{"formula": "Nb3MoAl4", "sg": "No. 107", "xc": "r²SCAN", "E_f [eV atom⁻¹]": -0.20}
{"formula": "RuCoCuAl", "sg": "F-43m", "xc": "MACE-MPA-0 (machine-learned potential)", "E_f [eV atom⁻¹]": -0.12}
{"formula": "Zn3SiGe2C3S3", "sg": "No. 157", "xc": "PET-OMat-S (machine-learned potential)", "E_f [eV atom⁻¹]": -0.03}
{"formula": "TaNb3C2", "sg": "No. 31", "xc": "PET-MAD-S 1.6 (machine-learned potential)", "E_f [eV atom⁻¹]": -0.65}
{"formula": "SrAg2AuGa4", "sg": "No. 139", "xc": "r²SCAN", "remark": "doubtful: it includes the strain energy of another functional's geometry", "E_f [eV atom⁻¹]": -0.28}
{"formula": "CaRuB", "sg": "P4/nmm", "xc": "PBEsol", "E_f [eV atom⁻¹]": -0.29}
{"formula": "Cs2PdTe2", "sg": "No. 71", "xc": "HSE06", "E_f [eV atom⁻¹]": -0.99}
{"formula": "NbC2", "sg": "P63/mmc", "xc": "PET-OMAD-S (machine-learned potential)", "remark": "doubtful: it relaxed to a cell whose proportions differ from the given one's by over 8%", "E_f [eV atom⁻¹]": 0.66}
{"formula": "Ta3NbW5", "sg": "No. 44", "xc": "r²SCAN", "E_f [eV atom⁻¹]": -0.06}
{"formula": "Ta4Nb3C7", "sg": "No. 166", "xc": "r²SCAN+SOC", "E_f [eV atom⁻¹]": -0.72}
{"formula": "RhIr2Te6", "sg": "C2/m", "xc": "WC", "remark": "doubtful: it includes the strain energy of another functional's geometry", "E_f [eV atom⁻¹]": -0.36}
{"formula": "LaPtAl", "sg": "No. 62", "xc": "MS-PBEl", "remark": "doubtful: it includes the strain energy of another functional's geometry", "E_f [eV atom⁻¹]": -1.09}
{"formula": "Cu8Al", "sg": "No. 139", "xc": "PBEsol", "E_f [eV atom⁻¹]": -0.09}
{"formula": "Pb2CdSn2S5", "sg": "No. 166", "xc": "SevenNet-l3i5 (machine-learned potential)", "E_f [eV atom⁻¹]": -0.47}
{"formula": "NiAu3As8", "sg": "No. 148", "xc": "MACE-MPA-0 (machine-learned potential)", "E_f [eV atom⁻¹]": -0.07}
{"formula": "Ba2Sr2IrS6", "sg": "No. 155", "xc": "LDA", "remark": "doubtful: it includes the strain energy of another functional's geometry", "E_f [eV atom⁻¹]": -1.84}
{"formula": "BeCdSnPbAs4", "sg": "No. 82", "xc": "HSE06", "remark": "doubtful: it includes the strain energy of another functional's geometry", "E_f [eV atom⁻¹]": -0.14}
{"formula": "Co2Ni3Si10", "sg": "No. 71", "xc": "WC", "remark": "doubtful: it includes the strain energy of another functional's geometry", "E_f [eV atom⁻¹]": -0.51}
{"formula": "Al2TaNbO8", "sg": "No. 8", "xc": "HSE06", "E_f [eV atom⁻¹]": -3.00}
{"formula": "InCdTiCl6", "sg": "No. 149", "xc": "PET-OMat-S (machine-learned potential)", "E_f [eV atom⁻¹]": -1.44}
{"formula": "Ba2ZnAl", "sg": "No. 160", "xc": "r²SCAN+SOC", "E_f [eV atom⁻¹]": -0.20}
{"formula": "Rb2O4ICl", "sg": "C2/m", "xc": "r²SCAN", "remark": "doubtful: two programs disagree under PBEsol", "E_f [eV atom⁻¹]": -0.88}
{"formula": "Ti6Sn2Pt", "sg": "No. 189", "xc": "LDA", "remark": "doubtful: it includes the strain energy of another functional's geometry", "E_f [eV atom⁻¹]": -0.46}
{"formula": "B3AlNAsP2", "sg": "No. 6", "xc": "vdW-DF3-opt2", "remark": "doubtful: it includes the strain energy of another functional's geometry", "E_f [eV atom⁻¹]": -0.35}
{"formula": "Hf4PtS10", "sg": "No. 12", "xc": "rVV10", "E_f [eV atom⁻¹]": -1.42}
{"formula": "Hf3Ir2RhAl3", "sg": "No. 189", "xc": "LDA", "remark": "doubtful: it includes the strain energy of another functional's geometry", "E_f [eV atom⁻¹]": -0.92}
{"formula": "MgZrO3", "sg": "No. 140", "xc": "r²SCAN", "E_f [eV atom⁻¹]": -3.05}
{"formula": "CoPtCu2", "sg": "No. 119", "xc": "PBEsol", "E_f [eV atom⁻¹]": 0.02}
{"formula": "ScMn2Al5", "sg": "I4/mmm", "xc": "HSE06", "remark": "doubtful: it includes the strain energy of another functional's geometry", "E_f [eV atom⁻¹]": -0.30}
{"formula": "Mg2GaPN4", "sg": "No. 31", "xc": "r²SCAN", "E_f [eV atom⁻¹]": -0.97}
{"formula": "TiRu3Al2", "sg": "P-3m1", "xc": "MS0", "remark": "doubtful: it includes the strain energy of another functional's geometry", "E_f [eV atom⁻¹]": -0.85}
{"formula": "In3GaAl2AsP5", "sg": "No. 8", "xc": "SCAN+rVV10", "remark": "doubtful: it includes the strain energy of another functional's geometry", "E_f [eV atom⁻¹]": -0.44}